First-principles data

At the r2SCAN on r2SCAN+rVV10 geometries level, the reaction Mg-O + H2 → Mg-H + H-O of one molecule with one Mg-O bond in amorphous-phase MgSiO₃ (one typical reaction site, bond length 2.03 Å, first shell of the attacked Mg: 5 O, of the leaving O: 1 Si and 2 Mg at 121° and 124° to the bond) (remark: barely checked against measurements; a learned potential made the glass; other bonds change too; probably about 0.2 eV too low, to judge by coupled cluster on molecules; the search is unsure in glasses with a metal) shows a reaction barrier measured from the free molecule and the empty glass of 2.33 eV and a transition-state energy above the molecule's lowest state beside the bond of 1.90 eV.
According to PBE0-D3(BJ) on r2SCAN+rVV10 geometries, the reaction Si-O + H2 → Si-H + H-O of one molecule with one Si-O bond in amorphous SiO2 of ordinary density, built by bond switching (at one 1.62 Å bond picked for a low transition state, with the attacked Si bonded to 4 O, and the leaving O to 2 Si at an angle of 122° to the bond) (remark: barely checked against measurements; the glass is a bond-switching model; probably about 0.2 eV too low, to judge by coupled cluster on molecules; the attacked bond doesn't fully break) has a reaction barrier measured from the free molecule and the empty glass of 1.81 eV and a transition-state energy above the molecule's lowest state beside the bond of 1.94 eV.
According to r2SCAN on r2SCAN+rVV10 geometries, the reaction Ge-Se + NH3 → Ge-NH2 + H-Se of one molecule with one Ge-Se bond in amorphous-phase GeSe₂ (avg. over 3 typical bond sites) (remark: barely checked against measurements; a learned potential made the glass; probably about 0.2 eV too low, to judge by coupled cluster on molecules; a higher saddle may lie on the way; at some sites a higher saddle may lie on the way) has a reaction barrier measured from the free molecule and the empty glass of 1.43 eV and a transition-state energy above the molecule's lowest state beside the bond of 1.30 eV.
According to rev-vdW-DF2 on r2SCAN+rVV10 geometries, the reaction P=O + HCl → P(Cl)-OH of one molecule with one P=O bond in amorphous Si₂₈B₆P₄O₇₅ (BPSG, 3 B : 2 P : 14 Si) (representative site with d(P=O) = 1.45 Å, nearest-neighbour O at 1.45, 1.57, 1.57 and 1.58 Å from the attacked P, =O atom bound to 1 P) (remark: barely checked against measurements; the glass is a bond-switching model; probably about 0.2 eV too low, to judge by coupled cluster on molecules) has a reaction barrier measured from the free molecule and the empty glass of 0.94 eV and a transition-state energy above the molecule's lowest state beside the bond of 1.43 eV.